Simulation summary

Crystal & Symmetry & System & Functional & Remark & ¹⁷O isotropic hyperfine coupling constant [MHz] & Axial component of the ¹⁷O hyperfine tensor, (A∥ − A$_{iso}$)/2 [MHz] & ¹⁷O nuclear quadrupole coupling e²Qq/h [MHz] & Spin density integrated over the atom's Voronoi cell [electrons] \\
\hline
monoclinic HfO$_{2}$ & P2$_{1}$/c & Mg–H complex (Mg$_{\mathrm{Hf}}$–H$_{\mathrm{i}}$), charge 0, spin 1/2, about C1 symmetry, nucleus: O with 1 H at 1.69 Å, 2 Hf at 2.06 to 2.10 Å and 1 Mg at 2.11 Å, 2.7 Å from the atom with the most spin & DD-PBE0 on HSE06 geometries & this charge is never the stable one & -8.06 & -6.18 & 1.16 & 0.035 \\
α-quartz SiO$_{2}$ & - & N–Cu complex (N$_{\mathrm{O}}$–Cu$_{\mathrm{i}}$), charge +2, spin 1, about C1 symmetry, nucleus: O with 2 Si at 1.59 to 1.63 Å, 2.61 Å from the atom with the most spin & PBEsol on HSE06 geometries & - & -6.20 & -5.00 & -4.54 & 0.064 \\